First-principles data

CdSnAsP (Cc), element: Sn by harmonic phonons in HSE06 (as a correction to r2SCAN's) => HSE06 rms displacement of Sn along one axis at 0 K 0.0386 Å, HSE06 rms displacement of Sn along one axis at 298 K 0.098 Å